O at the Se site of monolayer GeSe in its puckered, phosphorene-type phase (free-standing); rev-vdW-DF2 (remark: a lower bound, as the guest's own compounds aren't counted; not checked against measurements); formation energy in charge state 0, Ge-rich conditions, with O in equilibrium with O2 gas: -1.77 eV; formation energy in charge state 0, Se-rich conditions, with O in equilibrium with O2 gas: -1.47 eV
Ga2O3 bulk phase [C2/m], etch reaction 1/2 Ga2O3(s) + 3 Hhfac(g) → Ga(hfac)3(g) + 1.5 H2O(g); RPBE//r²SCAN+rVV10 (remark: only r2SCAN+rVV10 has a lab check's verdict); overall reaction energy, normalised to the number of atoms removed: -0.32 eV
gas-phase electron-impact dissociative ionization e + MoFCl4 → MoCl4⁺ + F + 2e; CCSD(T)//ωB97X-D3(BJ) (remark: not checked against measurements; some of this molecule's thresholds have a large triples correction); thermochemical threshold at 0 K: 12.12 eV
diamond cubic Si [Fd-3m], B interstitial defect, charge 0, spin 1/2, about Cs symmetry, nucleus: Si with 4 Si at 2.34 to 2.35 Å, 3.48 Å from the atom with the most spin, mean of 2 alike; PBEsol on HSE06 geometries (remark: this charge is never the stable one; the isotropic part lacks core polarization); ²⁹Si a_iso: -19.6 MHz; anisotropic part b of the silicon-29 hyperfine interaction (where A∥ = a + 2b): -2.55 MHz
an isolated pair of neutral Ni and Nb atoms, lowest electronic state found, relative to the separate atoms; scalar-relativistic LDA (remark: not checked against measurements); energy relative to the separated atoms at R = 0.6 Å: 997.8 eV; energy relative to the separated atoms at R = 0.7 Å: 534.8 eV; energy relative to the separated atoms at R = 0.8 Å: 297.5 eV; energy relative to the separated atoms at R = 0.9 Å: 172.2 eV; energy relative to the separated atoms at R = 1 Å: 101.6 eV; energy relative to the separated atoms at R = 1.1 Å: 59.61 eV
hydroxylated (101) surface of α-cristobalite SiO2, 4.9 OH nm⁻², all single silanols, reaction O-WCl4* + AlMe3 → O-WMeCl3* + AlMe2Cl (ligand swap with a co-reactant; following O-H* + WCl5 → O-WCl4* + HCl; the grafted W is bonded to one O and one OH of the surface), 1.63 nm² cell; RPBE//r²SCAN+rVV10 (remark: not checked against measurements); adsorption energy before reaction (negative if bound): -0.38 eV; overall reaction energy, from separated reactants to separated products: -1.07 eV; E(separated products, best site found) − E(separated reactants): -0.75 eV; E_rxn with the gaseous product still adsorbed, relative to the separated reactants: -0.91 eV; desorption energy of the gaseous product: -0.16 eV
the reaction AlH(CH3)2* → AlH(CH3)* + CH3* on Al-terminated θ-CuAl2(001) precovered with 6.8 CH3 per nm², 1.46 nm² cell; rev-vdW-DF2 (remark: this method missed its lab check on clean surfaces' barriers; the surface itself rearranges; the layer rearranges into a higher form than its reference, and a lower one may exist; the saddle has no imaginary mode on a rigid slab); forward barrier E_a,fwd, referenced to the adsorbed reactant: 0.55 eV; reverse barrier height, E_b,rev, from products at infinite separation on the surface: 0.36 eV
HfSiO4 [I41/amd], vacancy of Hf, net spin 0 μB at charge -2 and 1 μB at charge -3; r²SCAN (remark: a lower electronic state was found; one charge is never the lowest (negative U); less sure for a partly filled level; one vibration describes it poorly; such values missed their lab check); Huang–Rhys factor in charge state -2, starting from the geometry of charge state -3: 8.8; effective vibrational energy ħΩ of the charge -2 state along the -2/-3 configuration coordinate: 83 meV; Huang–Rhys factor in charge state -3, starting from the geometry of charge state -2: 110; effective vibrational energy ħΩ of the charge -3 state along the -2/-3 configuration coordinate: 40 meV